First-principles data

Ca2Lu2CSb2 (I4/mmm, tetragonal)
functional: r²SCAN+rVV10
mean atomic volume: 25.0 Å³ per atom

HgC2NH8Br3 (P21/m, monoclinic)
functional: HSE06
computed band gap E_g: 3.83 eV

Hf2ZrC2 (R-3m, rhombohedral)
functional: r2SCAN
shear modulus G: 70.3 GPa
elastic modulus: 185 GPa
Poisson coefficient: 0.31
calculated density: 10.3 g/cm³
modulus of hydrostatic compression: 163 GPa
elastic anisotropy (universal index): 6.3

CsAu2SbSe4 (I222, orthorhombic)
functional: r²SCAN+rVV10
energy above the hull (EAH): 60 meV atom⁻¹
cohesive energy: 3.16 eV/atom
calculated density: 6.17 g/cm³
formation energy per atom including spin-orbit coupling: -0.396 eV/atom